## SiS (Pnma), ISPIN = 1
r2SCAN+D4 results
average volume per atom: 19 Å3/atom

## BaBS3 (P21/c)
r2SCAN results
bulk modulus B: 26 GPa

## LaNiP (P63/mmc)
r2SCAN results
density ρ: 6.60 g/cm³
energy above the convex hull of competing phases: 11 meV/atom
E_coh per atom: 5.25 eV per atom
Fermi-level density of states: 0.51 per eV per atom

## YVO2(SeO3)2 (P21/c)
r2SCAN results
G-modulus: 20 GPa
elastic modulus (E): 50 GPa

## CsHoCdTe3 (Cmcm)
r2SCAN+rVV10 results
bulk modulus B: 22 GPa

## SrAl12O19 (P63/mmc)
r2SCAN+rVV10 results
G-modulus: 134 GPa
elastic modulus (E): 335 GPa

## La2ZrO5 (Pnma)
r2SCAN with the gap of HSE06, with independent particles results
max. principal RI (λ = 532 nm): 2.06

## Sc5TeS5 (C2/m)
derived from the Boltzmann equation for a metal (on r2SCAN's electron-phonon coupling, with PBEsol's spin-orbit correction) results
phonon-limited resistivity–density product at 300 K: 195.2 μΩ cm g/cm³

## Hf2ZrGe2 (P4/mbm), (111) facet
r2SCAN results
E_vac − EF: 4.2 eV

## CaS3 (Aea2)
HSE06 results
theoretical lowest direct bandgap: 1.84 eV

## LiPt7 (Fm-3m)
r2SCAN, from the optical spectrum results
ωp,intra: 7.03 eV

## Al2GeTe (I-42d)
HSE06, on the structure from HSEsol, of the electrons alone, at long wavelengths results
refractive index n (HSE06): 3.130
birefringence at the HSE06 level: 0.022

## Bi2O2S (I4/mmm)
r2SCAN+rVV10 results
net magnetic moment μ: 0.0 Bohr magnetons per atom

## AgHg2AlS4 (I-42m)
r2SCAN+rVV10 results
density ρ: 5.95 g/cm³
energy above the convex hull of competing phases: 27 meV/atom
E_coh per atom: 3.13 eV per atom

## Pr2SbO2 (I4/mmm)
r2SCAN results
density ρ: 6.45 g/cm³
energy above the convex hull of competing phases: -34 meV/atom
Fermi-level density of states: 0.16 per eV per atom

## LiI (P63mc)
AMSET without the carriers' screening of phonons (r2SCAN's bands fitted to HSE06's, with spin-orbit coupling) results
ratio of POP to total scattering rate for holes in the pristine crystal at T = 600 K: 90 %
AMSET p-type PF_best/PF_worst at 600 K and the optimal doping for the best axis: 1.1
(S²σ)_max for hole doping along the highest-PF axis (AMSET, T = 600 K): 4.6 μW/(cm K²)
electrical conductivity σ computed with AMSET for 10¹⁹ cm⁻³ hole doping at 600 K: 4 S/cm
AMSET carrier mobility at a p-type doping level of 10¹⁹ cm⁻³ and T = 600 K: 3 cm2/V·s

## HfVO4 (C2/m), temperature: 300
HSE06 results
remark: without scattering by spins
lattice contribution to the thermal conductivity at 300 K, maximum over all directions (Boltzmann transport, HSE06): 10.41 W/m-K
directionally averaged lattice thermal conductivity κL of the isotopically pure crystal at 300 K from the HSE06 phonon BTE: 7.85 W/m-K
a-axis lattice thermal conductivity at 300 K (BTE, HSE06): 7.45 W/m-K
bb component of the lattice thermal conductivity tensor at 300 K (BTE with HSE06 force constants): 10.41 W/m-K
phonon thermal conductivity along c at 300 K from Boltzmann transport calculations with the HSE06 hybrid functional: 6.13 W/m-K

## LiYSiO4 (P21/c), (10-2) facet
r2SCAN results
surface energy γ: 1.1 J/m²

## MgHgZn2Se4 (I-42m), (103) facet
r2SCAN+rVV10 results
surface energy γ: 0.6 J/m²

## Ag2HgGeTeSe3 (Cm)
r2SCAN+rVV10 results
average volume per atom: 27 Å3/atom

## CaNdMgTaO6 (Pc)
HSE06 results
remark: 4f levels left out
theoretical lowest direct bandgap: 6.04 eV

## cubic perovskite LaAlO3
r2SCAN results
E_f: -3.6 eV per atom
observed: LaAlO3 (perovskite, R-3c): formation enthalpy -1801.6 kJ/mol (298 K)

## Mg4Te3Se (P-4m2)
r2SCAN+rVV10 with independent particles and HSE06's gap results
νd: 13.4
variation of the optical absorption onset with polarisation: 0.08 eV
electronic contribution to the relative permittivity at the independent-particle level: 4.99
photovoltaic efficiency limit for an absorber thickness of 500 nm: 3.1 %
α(589 nm): 0.00 per μm

## MoO(PO4) (Cc)
Boltzmann equation in the hybrid HSE06 results
average frequency-normalised phonon broadening at 300 K at the HSE06 level: 2.0 %